First-principles data

r2SCAN+SOC predicts that a neutral carbon vacancy defect (Vac(C)) (site 2 of 3) in rhombohedral TaNb4C5 [R-3m] (supercell of 40 atoms) has a density of states within about 0.4 eV of the Fermi level of 0.358 states/eV per atom.

DFT (PBEsol) predicts that a neutral zinc vacancy defect (Vac(Zn)) (site 4 of 8) in trigonal Zn8S3Se3Te2 [P3m1] (supercell of 48 atoms) (remark: doubtful) has a net spin moment of the cell of 0.464 μB and a largest spin moment on one atom of 0.030 μB.

r2SCAN meta-GGA gives a (100) film of Pd4Au4Ag (about 8 Å thick (on the ordered crystal's own axes), with Cu for the outermost Au) a density of states within about 0.2 eV of the Fermi level of 0.750 states/eV per atom.

Experiment gives undoped CdSiP2 (chalcopyrite, I-42d) a band gap of 2.2 eV (298 K). HSE06 hybrid DFT predicts that gold replacing cadmium (Au(Cd)) in tetragonal CdSiP2 [I-42d] (substitution level 1/10) has a calculated widest gap near the Fermi level of 1.344 eV and a calculated gap between filled and empty levels of 0.000 eV.

DFT-LDA gives a (110)-oriented monoclinic Pb5STe4 surface [C2/m] (film thickness 8.5 Å) (remark: doubtful: it includes the strain energy of another functional's geometry) a surface energy of 0.47 J/m2.

r2SCAN+D3(BJ) predicts that a 2D form of monoclinic W2S3Te [C2/m] (1L) has a calculated band gap of 1.69 eV.

HSE06 hybrid DFT gives Pb8Se3S3 [C2/m] a calculated band gap of 0.00 eV.

MACE-MPA-0 (machine-learned potential) gives a neutral selenium vacancy defect (Vac(Se)) (3-fold site) in rhombohedral LaRh6Se8 [R-3] (30-site supercell, all Δμ = 0 relative to the elemental phases) a defect formation energy of 1.72 eV.

r2SCAN+D3(BJ) predicts that triclinic Hf2Pt4Se8TeS3 [P1] (remark: doubtful: it includes the strain energy of another functional's geometry) has an energy of formation of -0.75 eV/atom.

HSE12s predicts that the (001) surface of AuCu3Al2 [I41/amd] (17.2 Å film) has a work function of 4.51 eV.

MS0 predicts that a neutral cobalt self-interstitial (Co(i)) in rhombohedral HfCoNiSi3 [R3m] (supercell of 24 atoms) has a density of states within about 0.4 eV of the Fermi level of 0.312 states/eV per atom.

HSE06 hybrid DFT gives a (100)-oriented tetragonal ZrS surface [P4/nmm] (film thickness 5.4 Å) (remark: doubtful: the cell's symmetry or starting geometry may have kept it from a lower structure) a density of states within about 0.2 eV of the Fermi level of 0.668 states/eV per atom.